* RbKNa$_2$Bi$_2$Si$_2$O$_7$(CO$_3$)$_2$(001) surface (P1): band alignment (HSE06, as a correction to r2SCAN+rVV10) HSE06 limiting injection barrier from Si 1.12 eV, energy barrier for hole transfer from silicon at the most stable face with the HSE06 hybrid functional 1.12 eV, ΔE$_c$ relative to Si (HSE06, lowest-energy surface) 3.00 eV